Computed values

O vacancy near the interface of monoclinic-phase HfO₂(001) on an amorphous SiO₂ layer, mixed Hf/Si coordination (1 Hf, 1 Si), 0.6 Å inside a-SiO₂ from interface 1 by TASK (remark: one site in one model; a metastable level in HSE06; the same calculation in HSE06 missed its lab check) → ε(+2/+1) − E_VBM (monoclinic HfO₂) 4.56 eV, ε(+1/0) − E_VBM (monoclinic HfO₂) 2.92 eV